First-principles data

formula, symmetry, case, method, result
KNaS₆Ta₂, "P4/mmm, #123", -, SevenNet-l3i5 (machine-learned potential), formation enthalpy -0.92 eV atom⁻¹
AuB₂C₂In, "P3̄m1, #164", at the lattice parameters of InHgB₂C₂, DFT (PBE), "near-Fermi-level density of states (DOS, window half-width ≈ 0.2 eV) 0.369 states/eV per atom"